First-principles data

* BiScSe3 (P21/m), electrons: r2SCAN with spin–orbit coupling (remark: The undoped crystal's own electrons and holes change the coefficient by 10 μV/K or more up to 10¹⁸ per cm³ at 600 K and up to 10¹⁹ at 900 K, and the second set's often at heavier doping and lower temperature too. Those values hang on the gap, and on giving electrons and holes the same relaxation time. r2SCAN usually makes a gap too narrow. HSE06 gives these bands a gap of 0.84 eV) Seebeck coefficient at 300 K (doping 1e+18 per cm³) -445 μV/K, Seebeck coefficient at 300 K (doping 1e+19 per cm³) -252 μV/K, Seebeck coefficient at 300 K (doping 1e+20 per cm³) -95 μV/K, Seebeck coefficient at 300 K (doping 1e+21 per cm³) -20 μV/K
* orthorhombic PbTm2Se4 (No. 62): r2SCAN+rVV10 (remark: without LO-TO splitting) top optical phonon 214 cm-1
* orthorhombic La2BiInO7 (No. 74), at a temperature of 300 K: r2SCAN frequency below which heat is carried in 100 nm grains (50%) 61 cm-1, frequency below which heat is carried in 100 nm grains (90%) 183 cm-1
* orthorhombic Ba2Nb2O7 (No. 36): r2SCAN highest mode slope 5.7 cm-1/GPa, highest mode Gruneisen parameter 0.36, bulk modulus 55 GPa